- NiAuSn in I4/mmm: PBEsol density of states within about 0.2 eV of the Fermi level 0.662 states/eV per atom